DFT results

1. clean m-HfO₂(001), surface Hf atom (bonded to 5 O, and to O of the adsorbate; 0.9 Å below the adsorbate-free surface's top heavy atom; one of 2 alike) beside reacted H2O (split into OH (on Hf) and H (on O)), coverage 0.95 × 10¹⁴ cm⁻²: HSE06 ΔSCF on r²SCAN+rVV10 geometries (remark: its lab check passed, but had no case like this; the surface is metastable, as it has a lower form; its calibration, in a metal, may not carry over; other products may be lower; less sure for a transition metal in a compound) Hf 4f7/2 XPS peak position on a binding-energy scale zeroed at the adsorbate-free surface's vacuum level and calibrated with one measured line 22.01 eV